Simulation summary

Within SevenNet-0 (machine-learned potential), Hf₄MoSi₃ [I4/mcm, no. 140] (+0.8% isotropic strain within the (110) plane) is found to have an E_strained − E_unstrained of 1.481 meV per atom and an average in-plane stress (tensile positive) of 1.720 GPa.

Pd₂Si₅GeP₄ [P1, no. 1] (-4.5% axial strain along [010] at fixed cross-section) was studied in PBEsol, where its E_strained − E_unstrained equals 26.13 meV per atom and its uniaxial normal stress (compression negative) equals -11.32 GPa.